B₄N₃As in Imm2, orthorhombic by LDA (remark: doubtful: it includes the strain energy of another functional's geometry) -> E_f -0.58 eV/atom
Pb₃Zn₂S₃Se₂ in R3m, rhombohedral by PBEsol -> E_f -0.43 eV/atom